DFT results

rMS-RPBEl predicts that cubic ScGd$_3$O in Pm$\bar{3}$m (+2.4% (001) biaxial strain) (remark: not the ground state) has a D(E) averaged from about 0.2 eV below to about 0.2 eV above E$_F$ of 0.969 states/eV per atom, a spin polarization near E$_F$ of -21.75 % and a maximum local spin moment of 6.994 μB.

DFT (PBEsol) predicts that tetragonal Al$_3$Au$_4$ in I4/mmm has a cell volume per atom of 16.2 Å³ per atom.

mBEEF predicts that tetragonal Sn$_4$RuMn in I422 has a magnetic moment of 0.56 μ_B/atom.

DFT (r2SCAN) gives Nb5Pd in Cmmm (-1% biaxial strain in the (010) plane) a D(E) averaged from about 0.2 eV below to about 0.2 eV above E$_F$ of 0.830 states/eV per atom, an E$_{strain}$ of 2.859 meV atom⁻¹ and an average in-plane stress (σ$_{xx}$ + σ$_{yy}$)/2 (tensile > 0) of -2.650 GPa.